HfRuRh₂B [P4/mmm] was studied in r2SCAN, where its Fermi-level density of states equals 0.61 per eV per atom.
Sr₃Pd₃Ga₈ [Immm] was studied in r2SCAN, where its Fermi-level density of states equals 0.26 per eV per atom.
Sr₂MgZnBi₄ [I-4m2] was studied in r²SCAN+rVV10, where its Fermi-level density of states equals 0.18 per eV per atom.
Within r2SCAN, TiMn₆Al₅ [Immm] is found to have a Fermi-level density of states of 0.47 per eV per atom.